Crystal; Symmetry; System; Functional; Volume change [%]
trigonal Cd2OTe; No. 156; at 4 GPa; DFT (PBE); -7.282
trigonal AlTi2Hf2N3; No. 164; at 4 GPa; DFT (PBEsol); -1.846